When HNMe2 adsorbed on bare Co(0001) (adsorbed without dissociation, 1.19/nm²) is calculated with vdW-DF2, the closest bonding distance of adsorbate N to surface Co is 2.26 angstrom.